Computed values

| crystal | space group | case | method | result |
|---|---|---|---|---|
| MnCo2Fe3 | P4/mmm | -3% biaxial strain in (001), no Poisson relaxation | PBE | mean distance to the closest neighbouring atom 2.403 Å; minimum distance from Mn to its nearest neighbors 2.402 Å; longest Mn bond length in the first coordination shell 2.402 Å |
| antifluorite Na2S | - | +1% biaxial strain in (001), no Poisson relaxation | PBE | mean distance to the closest neighbouring atom 2.859 Å; minimum distance from Na to its nearest neighbors 2.859 Å; longest Na bond length in the first coordination shell 2.859 Å |
| GaAuSeTe | R3m | +1% biaxial strain in (0001), no Poisson relaxation | PBEsol | mean distance to the closest neighbouring atom 2.513 Å; minimum distance from Te to its nearest neighbors 2.743 Å |
| MgPb | R-3m | on the lattice of InPb | PBE | mean distance to the closest neighbouring atom 3.473 Å; average distance from the Mg site to its 12 nearest neighbors 3.487 Å |
| δ-MoN | P63mc | +2% biaxial strain in (0001), no Poisson relaxation | LDA | mean distance to the closest neighbouring atom 2.141 Å; minimum distance from Mo to its nearest neighbors 2.127 Å; longest Mo bond length in the first coordination shell 2.222 Å |
| PdSi | Pmmn | at the lattice parameters of NiSi | PBE | mean distance to the closest neighbouring atom 2.308 Å; average distance from the Pd site to its 10 nearest neighbors 2.510 Å |
| ZrCoLa2O6 | Fm-3m | at the lattice parameters of La2CoTiO6 | PBE | mean distance to the closest neighbouring atom 2.096 Å; average distance from the Zr site to its 6 nearest neighbors 2.023 Å |
| Cu2Co8TaTi | R3m | uniaxial strain ∥ [0001]: -3%, transverse dimensions constant | PBEsol | mean distance to the closest neighbouring atom 2.378 Å; minimum distance from Cu to its nearest neighbors 2.610 Å; longest Cu bond length in the first coordination shell 2.814 Å |
| Al2GaScO6 | Cm | at the lattice parameters of GdGaAl2O6 | PBEsol | mean distance to the closest neighbouring atom 1.885 Å; average distance from the Sc site to its 4 nearest neighbors 2.006 Å |
| TiNbMo2 | Imm2 | -2.25% biaxial strain in the (001) plane, other dimensions held | PBE | mean distance to the closest neighbouring atom 2.685 Å; minimum distance from Ti to its nearest neighbors 2.688 Å; longest Ti bond length in the first coordination shell 3.158 Å |
| V3Zr3C4 | P3m1 | at the lattice parameters of Zr3Ti3C4 | PBEsol | mean distance to the closest neighbouring atom 2.145 Å; average first-shell bond length around the V site 2.113 Å |
| Cu3Ag3N2 | P-4m2 | uniaxial strain ∥ [110]: +1.5%, transverse dimensions constant | PBE | mean distance to the closest neighbouring atom 2.016 Å; minimum distance from Cu to its nearest neighbors 1.899 Å; longest Cu bond length in the first coordination shell 2.062 Å |
| kesterite SnZnCu2Se4 | I-4 | uniaxial strain ∥ [110]: +2%, transverse dimensions constant | PBEsol | mean distance to the closest neighbouring atom 2.436 Å; minimum distance from Sn to its nearest neighbors 2.600 Å; longest Sn bond length in the first coordination shell 2.611 Å |
| Cu2Ni3Co2 | R3m | -3% biaxial strain in (0001), no Poisson relaxation | PBE | mean distance to the closest neighbouring atom 2.426 Å; minimum distance from Cu to its nearest neighbors 2.426 Å; longest Cu bond length in the first coordination shell 2.549 Å |
| Bi2Te3 | - | nanosheet, biaxially strained in plane by +2% | PBEsol | mean distance to the closest neighbouring atom 3.094 Å; separation of the outermost nuclei along the surface normal 7.344 Å; minimum distance from Bi to its nearest neighbors 3.057 Å; longest Bi bond length in the first coordination shell 3.239 Å |
| NaNb4O5F | P4/mmm | +2% biaxial strain in the (001) plane, other dimensions held | r2SCAN | mean distance to the closest neighbouring atom 2.185 Å; minimum distance from F to its nearest neighbors 2.150 Å; longest F bond length in the first coordination shell 2.150 Å |
| VPtSi | P63/mmc | +1.5% biaxial strain in (0001), no Poisson relaxation | PBEsol | mean distance to the closest neighbouring atom 2.524 Å; minimum distance from Si to its nearest neighbors 2.463 Å; longest Si bond length in the first coordination shell 2.796 Å |
| InGa5P6 | P3m1 | at the lattice parameters of Ga5InAs6 | r2SCAN | mean distance to the closest neighbouring atom 2.458 Å; average distance from the P site to its 4 nearest neighbors 2.489 Å |
| LaAlGa2O6 | R3 | on the lattice of InAlGa2O6 | PBEsol | mean distance to the closest neighbouring atom 1.941 Å; average distance from the La site to its 6 nearest neighbors 2.455 Å |
| AlInCu2S4 | I-4 | at the lattice parameters of Cu2InAlSe4 | PBEsol | mean distance to the closest neighbouring atom 2.414 Å; average distance from the S site to its 4 nearest neighbors 2.454 Å |
| Zn3K2P2Br2 | Ima2 | sheared by +3% between the [001] and [100] axes | PBE | mean distance to the closest neighbouring atom 2.612 Å; minimum distance from K to its nearest neighbors 3.395 Å; longest K bond length in the first coordination shell 4.367 Å |
| ordered MoSe1.75S0.25 | - | nanosheet, biaxially strained in plane by -1% | PBEsol | mean distance to the closest neighbouring atom 2.467 Å; separation of the outermost nuclei along the surface normal 3.397 Å; minimum distance from Mo to its nearest neighbors 2.383 Å; longest Mo bond length in the first coordination shell 2.514 Å |
| GaInCu2O4 | P-3m1 | sheared by +3% between the [11-20] and [1-100] axes | PBEsol | mean distance to the closest neighbouring atom 1.895 Å; minimum distance from O to its nearest neighbors 1.832 Å; longest O bond length in the first coordination shell 2.076 Å |
| Zn4Ca3P4 | Immm | at the lattice parameters of Ca3Zn4As4 | PBEsol | mean distance to the closest neighbouring atom 2.625 Å; average first-shell bond length around the P site 2.727 Å |